Computed values

amorphous InGaZnO4 of low density (5.53 g/cm³), In atom (bonded to 5 O; 2.48 Å from the defect) at an O vacancy (charge +2; the missing O was bonded to 1 In, 1 Ga and 1 Zn; nearest metals Zn at 2.4 Å, In at 2.5 Å, Ga at 2.7 Å, Zn at 3.0 Å and In at 3.2 Å)
functional: LAK on r2SCAN geometries
remark: such values missed their lab check, which had only other elements; a learned potential made the glass
nuclear quadrupole interaction constant C_Q(¹¹⁵In): -291 MHz

amorphous oxide of In and Ga in the atomic ratio 1:1, In atom (bonded to 6 O; 3.91 Å from the defect) at an O vacancy holding one H (charge +1; as H on metal; the missing O was bonded to 1 In and 3 Ga; nearest metals Ga at 1.8 Å, In at 2.0 Å, Ga at 2.5 Å, Ga at 2.7 Å and Ga at 3.0 Å)
functional: LAK on r2SCAN geometries
remark: such values missed their lab check, which had only other elements; a learned potential made the glass
nuclear quadrupole interaction constant C_Q(¹¹⁵In): 212 MHz

amorphous In2O3 (a-In2O3), In atom (bonded to 6 O; 2.71 Å from the defect) at interstitial H (charge -1; as a hydroxyl; nearest metals In at 2.6 Å, In at 2.7 Å, In at 2.7 Å, In at 2.8 Å and In at 2.9 Å)
functional: HSE06 on r2SCAN geometries
remark: such values missed their lab check, which had only other elements; a learned potential made the glass; it may ionize in a larger cell; metals trap two of the electrons, and in HSE06 such forms are almost never as stable as charge +1
nuclear quadrupole interaction constant C_Q(¹¹⁵In): 262 MHz

amorphous indium gallium zinc oxide with an atomic ratio of In:Ga:Zn = 2:1:1, In atom (bonded to 5 O at 2.06 to 2.47 Å), pristine, quenched model 1
functional: r2SCAN
remark: such values missed their lab check, which had only other elements; a learned potential made the glass
nuclear quadrupole interaction constant C_Q(¹¹⁵In): 283 MHz
EFG asymmetry parameter η: 0.27

amorphous indium gallium zinc oxide with an atomic ratio of In:Ga:Zn = 3:1:2, In atom (bonded to 5 O; 3.09 Å from the defect) at interstitial H (charge -1; as H on metal; nearest metals In at 1.7 Å, In at 3.1 Å, In at 3.3 Å, Ga at 3.6 Å and Zn at 3.7 Å)
functional: LAK on r2SCAN geometries
remark: such values missed their lab check, which had only other elements; a learned potential made the glass; usually not the lowest form at this charge
nuclear quadrupole interaction constant C_Q(¹¹⁵In): -224 MHz

amorphous oxide of In and Ga in the atomic ratio 3:1, In atom (bonded to 5 O; to 6 O without the defect; 2.49 Å from the defect) at an O vacancy holding one H (charge -1; as H on metal; the missing O was bonded to 3 In and 1 Ga; nearest metals Ga at 1.6 Å, In at 2.3 Å, In at 2.6 Å, In at 3.0 Å and In at 3.6 Å)
functional: r2SCAN
remark: such values missed their lab check, which had only other elements; a learned potential made the glass; it may ionize in a larger cell; metals trap two of the electrons, and in HSE06 such forms are almost never as stable as charge +1
nuclear quadrupole interaction constant C_Q(¹¹⁵In): 277 MHz
EFG asymmetry parameter η: 0.67

amorphous In-Zn oxide (In:Zn = 5:1), In atom (bonded to 5 O at 2.07 to 2.30 Å), defect-free, quenched sample 2
functional: r2SCAN with semicore states
remark: such values missed their lab check, which had only other elements; a learned potential made the glass
nuclear quadrupole interaction constant C_Q(¹¹⁵In): -237 MHz

amorphous indium gallium zinc oxide with an atomic ratio of In:Ga:Zn = 2:1:3, In atom (bonded to 6 O at 2.08 to 2.43 Å), pristine, quenched model 1
functional: r2SCAN with semicore states
remark: such values missed their lab check, which had only other elements; a learned potential made the glass
nuclear quadrupole interaction constant C_Q(¹¹⁵In): -225 MHz

amorphous indium gallium zinc oxide with an atomic ratio of In:Ga:Zn = 1:2:1, In atom (bonded to 5 O; 2.91 Å from the defect) at interstitial H (charge +1; as a hydroxyl; nearest metals Ga at 2.5 Å, In at 2.7 Å, Zn at 2.7 Å, In at 2.9 Å and Ga at 2.9 Å)
functional: HSE06 on r2SCAN geometries
remark: such values missed their lab check, which had only other elements; a learned potential made the glass
nuclear quadrupole interaction constant C_Q(¹¹⁵In): 180 MHz

amorphous oxide of In and Ga in the atomic ratio 2:1, In atom (bonded to 5 O at 2.12 to 2.25 Å), pristine, quenched model 1
functional: r2SCAN
remark: such values missed their lab check, which had only other elements; a learned potential made the glass; the sign means little, as η is near 1
nuclear quadrupole interaction constant C_Q(¹¹⁵In): -223 MHz
EFG asymmetry parameter η: 0.97

amorphous indium gallium zinc oxide with an atomic ratio of In:Ga:Zn = 2:2:1, In atom (bonded to 6 O; 2.90 Å from the defect) at interstitial H (charge +1; as a hydroxyl; nearest metals Ga at 2.5 Å, In at 2.7 Å, Ga at 2.8 Å, Zn at 2.8 Å and In at 2.9 Å)
functional: r2SCAN
remark: such values missed their lab check, which had only other elements; a learned potential made the glass
nuclear quadrupole interaction constant C_Q(¹¹⁵In): 93 MHz
EFG asymmetry parameter η: 0.56

amorphous indium gallium zinc oxide with an atomic ratio of In:Ga:Zn = 4:1:1, In atom (bonded to 7 O at 2.17 to 2.63 Å), pristine, quenched model 4
functional: LAK on r2SCAN geometries
remark: such values missed their lab check, which had only other elements; a learned potential made the glass; the sign means little, as η is near 1
nuclear quadrupole interaction constant C_Q(¹¹⁵In): 157 MHz

amorphous In-Zn oxide (In:Zn = 2:1), In atom (bonded to 5 O at 2.12 to 2.20 Å), defect-free, quenched sample 1
functional: r2SCAN
remark: such values missed their lab check, which had only other elements; a learned potential made the glass
nuclear quadrupole interaction constant C_Q(¹¹⁵In): 232 MHz
EFG asymmetry parameter η: 0.83

amorphous In-Ga-Zn oxide (In:Ga:Zn = 2:3:1), In atom (bonded to 5 O; to 6 O without the defect; 2.50 Å from the defect) at an O vacancy holding one H (charge +1; as H on metal; the missing O was bonded to 2 In, 1 Ga and 1 Zn; nearest metals Ga at 1.8 Å, In at 2.1 Å, Zn at 2.5 Å, In at 2.5 Å and In at 3.6 Å)
functional: HSE06 on r2SCAN geometries
remark: such values missed their lab check, which had only other elements; a learned potential made the glass
nuclear quadrupole interaction constant C_Q(¹¹⁵In): -308 MHz

amorphous oxide of In and Zn in the atomic ratio 1:3, In atom (bonded to 5 O; to 6 O without the defect; 2.17 Å from the defect) at an O vacancy (charge +2; the missing O was bonded to 3 In and 1 Zn; nearest metals In at 2.0 Å, In at 2.2 Å, In at 2.6 Å, Zn at 2.8 Å and Zn at 2.9 Å)
functional: r2SCAN
remark: such values missed their lab check, which had only other elements; a learned potential made the glass; includes a lasting rearrangement of the glass
nuclear quadrupole interaction constant C_Q(¹¹⁵In): 146 MHz
EFG asymmetry parameter η: 0.61

amorphous indium gallium zinc oxide with an atomic ratio of In:Ga:Zn = 3:2:1, In atom (bonded to 6 O at 2.10 to 2.30 Å), pristine, quenched model 2
functional: r2SCAN
remark: such values missed their lab check, which had only other elements; a learned potential made the glass
nuclear quadrupole interaction constant C_Q(¹¹⁵In): 251 MHz
EFG asymmetry parameter η: 0.72

amorphous indium gallium zinc oxide with an atomic ratio of In:Ga:Zn = 10:1:1, In atom (bonded to 6 O; 2.65 Å from the defect) at interstitial H (charge +1; as a hydroxyl; nearest metals In at 2.5 Å, In at 2.7 Å, Zn at 2.7 Å, In at 2.9 Å and In at 3.1 Å)
functional: r2SCAN
remark: such values missed their lab check, which had only other elements; a learned potential made the glass
nuclear quadrupole interaction constant C_Q(¹¹⁵In): -139 MHz
EFG asymmetry parameter η: 0.57

amorphous oxide of In and Ga in the atomic ratio 1:2, In atom (bonded to 5 O; 3.67 Å from the defect) at an O vacancy (charge 0; the missing O was bonded to 2 In and 2 Ga; nearest metals Ga at 1.8 Å, In at 1.8 Å, Ga at 2.2 Å, In at 2.8 Å and Ga at 3.5 Å)
functional: r2SCAN
remark: such values missed their lab check, which had only other elements; a learned potential made the glass; includes a lasting rearrangement of the glass
nuclear quadrupole interaction constant C_Q(¹¹⁵In): 352 MHz
EFG asymmetry parameter η: 0.45

amorphous oxide of In and Zn in the atomic ratio 1:2, In atom (bonded to 5 O; to 6 O without the defect; 2.62 Å from the defect) at an O vacancy holding two H (charge 0; as two H on metals; the missing O was bonded to 4 In; nearest metals In at 2.3 Å, In at 2.6 Å, In at 2.6 Å, In at 2.8 Å and Zn at 3.0 Å)
functional: LAK on r2SCAN geometries
remark: such values missed their lab check, which had only other elements; a learned potential made the glass
nuclear quadrupole interaction constant C_Q(¹¹⁵In): 351 MHz

amorphous In-Ga-Zn oxide (In:Ga:Zn = 2:1:2), In atom (bonded to 5 O; 2.81 Å from the defect) at an O vacancy holding two H (charge 0; as two H on metals; the missing O was bonded to 1 In, 1 Ga and 2 Zn; nearest metals Zn at 2.0 Å, Zn at 2.0 Å, Ga at 2.5 Å, In at 2.8 Å and Zn at 3.1 Å)
functional: HSE06 on r2SCAN geometries
remark: such values missed their lab check, which had only other elements; a learned potential made the glass; includes a lasting rearrangement of the glass; the sign means little, as η is near 1
nuclear quadrupole interaction constant C_Q(¹¹⁵In): 208 MHz

amorphous indium gallium zinc oxide with an atomic ratio of In:Ga:Zn = 3:1:1, In atom (bonded to 5 O; to 6 O without the defect; 2.01 Å from the defect) at an O vacancy (charge 0; the missing O was bonded to 3 In; nearest metals In at 1.9 Å, In at 1.9 Å, In at 2.0 Å, Ga at 3.5 Å and In at 3.8 Å)
functional: LAK on r2SCAN geometries
remark: such values missed their lab check, which had only other elements; a learned potential made the glass; the sign means little, as η is near 1
nuclear quadrupole interaction constant C_Q(¹¹⁵In): 135 MHz

amorphous indium gallium zinc oxide with an atomic ratio of In:Ga:Zn = 1:4:1, In atom (bonded to 5 O; to 6 O without the defect; 2.82 Å from the defect) at an O vacancy (charge +2; the missing O was bonded to 1 In and 2 Ga; nearest metals Ga at 1.7 Å, Ga at 2.1 Å, In at 2.8 Å, Zn at 3.0 Å and Ga at 3.4 Å)
functional: r2SCAN
remark: such values missed their lab check, which had only other elements; a learned potential made the glass
nuclear quadrupole interaction constant C_Q(¹¹⁵In): -261 MHz
EFG asymmetry parameter η: 0.33

amorphous indium gallium zinc oxide with an atomic ratio of In:Ga:Zn = 1:1:2, In atom (bonded to 5 O; 3.90 Å from the defect) at interstitial H (charge +1; as a hydroxyl; nearest metals Zn at 2.5 Å, Zn at 2.6 Å, In at 2.7 Å, In at 2.8 Å and Ga at 2.9 Å)
functional: r2SCAN
remark: such values missed their lab check, which had only other elements; a learned potential made the glass; includes a lasting rearrangement of the glass
nuclear quadrupole interaction constant C_Q(¹¹⁵In): 243 MHz
EFG asymmetry parameter η: 0.63

amorphous In-Zn oxide (In:Zn = 1:1), In atom (bonded to 5 O; 3.76 Å from the defect) at interstitial H (charge +1; as a hydroxyl; nearest metals In at 2.6 Å, Zn at 2.6 Å, In at 2.7 Å, In at 2.9 Å and In at 3.0 Å)
functional: HSE06 on r2SCAN geometries
remark: such values missed their lab check, which had only other elements; a learned potential made the glass; includes a lasting rearrangement of the glass
nuclear quadrupole interaction constant C_Q(¹¹⁵In): 177 MHz